Calculated properties

HSE06 hybrid DFT gives a (100) slab of Ti₂Zn₅Si (Pbam) (d_slab = 13.7 Å) a theoretical band gap of 0.0 eV.

MS1 gives a (112̄0) slab of ordered Mg₀.₂₅Zn₀.₇₅S₀.₇₅Se₀.₂₅ (P3m1) (d_slab = 5.8 Å) (remark: doubtful: it includes the strain energy of another functional's geometry) a surface energy σ of 0.5 J m⁻².

rev-vdW-DF2 predicts that the (010) surface of Pd8GaTe2 (P-1) (12.0 Å film) has a vacuum work function of 4.6 eV.

r2SCAN meta-GGA predicts that antimony-site indium (InSb) in Pt₅SnSb (P4/mmm) (sublattice concentration 1/4) (remark: doubtful: the average over energy may be far from the value at the Fermi level itself, and can even change the other way) has an average DOS within approximately ±0.4 eV of the Fermi level of 0.296 states/eV per atom.

r2SCAN+rVV10 predicts that a neutral K vacancy in K2NiPbN6O12 (Fm-3) (44-atom cell) has a theoretical largest energy gap near the Fermi level of 1.463 eV and a theoretical gap between the highest occupied and lowest unoccupied levels of 0.000 eV.

HSEsol predicts that a (110) slab of V₂Ir₃Zn (P4/mmm) (d_slab = 7.9 Å) (remark: doubtful: it includes the strain energy of another functional's geometry) has a surface energy σ of 3.1 J m⁻².

r2SCAN meta-GGA gives Co7Pd4Ni3 (P3m1) an average DOS within approximately ±0.4 eV of the Fermi level of 0.897 states/eV per atom, a spin polarization P close to the Fermi level of -62.64 % and a maximum spin magnetic moment on a single atom of 2.052 μ_B.

rVV10 predicts that a neutral tungsten monovacancy (VW) (next to 3 S and 3 Se) in ordered W₀.₇₅Mo₀.₂₅S₁.₅Se₀.₅ (P6̄m2) (36-atom simulation cell, with respect to the elemental phases) has a formation energy of 4.6 eV.